DFT results

Fr₂Si₄O₉ [P1̄]
functional: DFT (r2SCAN)
atomic volume: 18.8 Å³ per atom

In₂Sb₃O₁₀ [P4̄2₁m]
functional: DFT (PBEsol)
atomic volume: 12.6 Å³ per atom

TiTa₃ [R3m]
functional: DFT (PBEsol)
atomic volume: 17.4 Å³ per atom

ordered Mg₀.₂Zn₀.₈O [P3m1]
functional: DFT (r2SCAN)
atomic volume: 11.8 Å³ per atom

HfTaC [P3m1]
functional: DFT (r2SCAN)
atomic volume: 14.9 Å³ per atom

LiAlSnS4 [I-4]
functional: r2SCAN+rVV10
atomic volume: 22.8 Å³ per atom

WSi [P6̄m2]
functional: DFT (r2SCAN)
atomic volume: 14.9 Å³ per atom

MgCo2S4 [Fd-3m]
functional: DFT (r2SCAN)
atomic volume: 16.6 Å³ per atom

Sn₆Bi₃Sb [R3m]
functional: r2SCAN+rVV10
atomic volume: 30.0 Å³ per atom

Tl₂LuSc₅Te₁₀ [Pm]
functional: hybrid DFT (HSE06)
atomic volume: 32.7 Å³ per atom

TaNbRe [I4mm]
functional: DFT (PBEsol)
atomic volume: 16.4 Å³ per atom

Zr₂TiN₄ [P2₁/c]
functional: DFT (r2SCAN)
atomic volume: 11.8 Å³ per atom

TlCd₄O₅ [R3̄m]
functional: DFT (r2SCAN)
atomic volume: 13.6 Å³ per atom

La3MnO7 [Cmcm]
functional: DFT (r2SCAN)
atomic volume: 13.9 Å³ per atom

K₂HfTe₂Cl [P3̄m1]
functional: r2SCAN+rVV10
atomic volume: 30.2 Å³ per atom

Zr₂O₃ (zirconium sesquioxide) [P4̄m2]
functional: DFT (r2SCAN)
atomic volume: 11.3 Å³ per atom